DFT results

rhombohedral GaAlNAs (space group R3m)
functional: AM05
calculated energy band gap: 0.00 eV

(001)-oriented monoclinic Al4GeO8 surface (space group C2/m), thickness t = 15.1 Å
functional: vdW-DF-cx
calculated energy band gap: 1.94 eV